At the r²SCAN+D3(BJ) level, a substitutional rhenium impurity at the tantalum site (Re_Ta) in CsB2TaO6 [Pmn2_1] (substitution level 1/4) shows a net magnetic moment of the simulation cell (spin only) of 2 μ_B and a largest on-site spin moment of 1.012 μ_B.